gas-phase reaction CH3N(CH3)CH2C(CH3)O → CH3C(CH2)O + N(CH3)2 by ωB97M-V//PBE0-D3(BJ) (remark: not checked against measurements) -> ΔH_rxn at 298 K 300.5 kJ/mol
gaseous GeH3Me, name: methylgermane by ωB97M-V//ωB97X-D3(BJ) -> adiabatic minus vertical energy of the cation (relaxed cation is a loose complex of fragments) -1.57 eV
amorphous InZnO_x (In/Zn = 1/3), O atom (neighbours Zn at 1.94 Å (which has 3 O), Zn at 2.07 Å (4 O), In at 2.12 Å (5 O), In at 2.22 Å (6 O); 2.93 Å from the defect) at an O vacancy (charge +1; the missing O was bonded to 1 In and 3 Zn; nearest metals Zn at 1.8 Å, Zn at 2.0 Å, Zn at 2.4 Å, In at 2.6 Å and Zn at 3.1 Å) by HSE06 on r2SCAN geometries (remark: a learned potential made the glass; it may ionize in a larger cell; this form is never the stable one in HSE06) -> Ns↑ − Ns↓ in the atom's PAW sphere 0.005 electrons, on-site p spin magnetisation within the PAW radius 0.030 electrons
clean (110) surface of W, reaction BCl3 → BCl2* + Cl* (dissociative adsorption), periodic surface cell, 1.13 nm² by rev-vdW-DF2//r2SCAN+rVV10 (remark: r2SCAN+rVV10 missed its lab check on barriers) -> activation energy from the adsorbed state 0.12 eV, transition-state energy relative to the separated reactants -1.95 eV, activation energy of the reverse reaction 0.91 eV
amorphous InGaZnO_x (In/Ga/Zn molar ratio 10/1/1), In atom (neighbours O at 2.08, 2.12, 2.18 and 2.31 Å; H at 1.80 Å; nearest metal In at 3.17 Å; 1.8 Å from the defect) at an O vacancy holding one H (charge -1; as H on metal; the missing O was bonded to 4 In; nearest metals In at 2.2 Å, In at 2.4 Å, In at 2.5 Å, In at 2.6 Å and In at 2.6 Å) by LAK ΔSCF on r2SCAN geometries (remark: not checked against measurements; a learned potential made the glass; it may ionize in a larger cell; metals trap two of the electrons, and in HSE06 such forms are almost never as stable as charge +1; without the cell's charged background, about 0.2 eV higher per unit of positive charge) -> core-electron binding energy shift ΔCEBE of In 3d from the In mean in the defect-free film 0.21 eV
aqueous [SeO(OH)2], trigonal pyramidal, singlet by B3LYP-D4/C-PCM with no outer waters -> bond distance between selenium and the oxo oxygen 1.632 Å, d_min(Se–OH) 1.802 Å, largest Se–O(hydroxido) bond distance 1.809 Å
IGZO (InGaZnO₄) (space group P2/m), fluorine interstitial (Fᵢ), cations ordered, energetically most favourable configuration at each charge by HSE06 (remark: not checked against measurements) -> relaxation volume for q = -1, EF at the VBM 6.4 Å3, ΔV_rel (q = -1, EF = EC) 2.7 Å3, change in formation energy per unit tensile biaxial strain in the (001) plane for charge state -1 with the Fermi level at the valence band maximum -199 meV/%, ∂E_form/∂ε for [100] uniaxial loading with free lateral relaxation, tensile strain positive, charge -1, Fermi energy at the VBM -45 meV/%
amorphous SiO2 with one OH group to six Si (modelled as Si36O75H6), over 5 cells of 117 atoms by r2SCAN+rVV10 (remark: the glass is a bond-switching model) -> calculated median band gap Eg at Γ (band tails included) 6.13 eV
the reaction Ru(C2H5)* + O* → Ru(C2H4)* + OH* on Ru(0001) by rev-vdW-DF2 (remark: this method missed its lab check) -> barrier height from the separately adsorbed reactants 1.04 eV
Cl replacing O in the Pt(111)/m-HfO₂(010)/Pt(111) MIM stack, N = 9.4×10¹³ cm⁻², 2.1 Å from the electrode's outermost plane at interface 1, site with 2 Hf and 1 Pt bonds by r2SCAN (remark: one site in one model; not checked against measurements) -> E_f at the electrode's EF (Cl₂ and O₂ molecule references) 1.50 eV
freestanding Hf₀.₅Zr₀.₅O₂ membrane with (100) faces and 6 cation layers, derived from the antipolar orthorhombic Pbca polymorph, indices in the a, b, c = 10.0, 5.2, 5.1 Å setting, Hf/Zr alternating plane by plane, after adsorption of 4 H₂O per side per 27 Å² cell by r2SCAN+rVV10 (remark: not checked against measurements; some molecules are loosely bound and turn easily; sensitive to the arrangement of H; the k-mesh can miss a band edge) -> ionisation energy I (mean of top and bottom faces) 7.75 eV, electron affinity χ (two-surface average) 3.34 eV, calculated band gap Eg (counting any surface states) 4.40 eV
tungsten disilicide (WSi₂) (space group I4/mmm), free-standing 0.78 nm thick (001) film, 6 atomic layers thick, Si surface and W subsurface layers on each side, 1.29 Å apart before relaxation by r2SCAN (remark: not checked against measurements) -> energy ΔE above the bulk crystalline phase (T = 0 K) 0.561 eV per atom, surface excess energy based on nominal area at 0 K 2.61 J/m^2
electron-induced cleavage of a free GeCl₂(PH₃) molecule into neutral GeCl₂, the PH₃⁺ fragment ion and 2 outgoing electrons by r2SCAN-D4//ωB97X-D3(BJ) (remark: not checked against measurements) -> reaction threshold energy from thermochemistry at 0 K 10.13 eV
O vacancy near the SiO₂/strained-Si₀.₇₅Ge₀.₂₅(001) interface, strain set by Si, 2.0 Å into the amorphous SiO2 from interface 1, total charge 0, reaction: Si-Si + H2 → Si-H + H-Si by r2SCAN (remark: one path at one site in one model; may include a change elsewhere in the stack; the reactants have a lower arrangement; not checked against measurements) -> IS energy referenced to the separated reactants, neutral site and gas-phase H₂ 0.21 eV
Ga on Hf's site near the interface of amorphous HfO2 on amorphous InGaZn4O7, 6.1 Å into the amorphous HfO2 from interface 1, at a site bonded to 7 O, Fermi level at the VBM of amorphous InGaZn4O7, against α-Ga and hcp Hf by HISS (remark: one site in one model; includes a wider rearrangement of the stack; a hybrid's energy for a metal is a doubtful reference; not checked against measurements) -> E^f (q = +1) 4.90 eV
the reaction SiCl3OC(CH3)(CHC(CH3)(O))* → SiCl2OC(CH3)(CHC(CH3)(O))* + Cl* on Ni/Si-terminated NiSi(111) by optB88-vdW//rev-vdW-DF2 (remark: the same calculation in rev-vdW-DF2 missed its lab check; a lower, chelated state may have been missed; the saddle is mainly another motion than the bond's breaking) -> activation energy from the adsorbed reactant 1.03 eV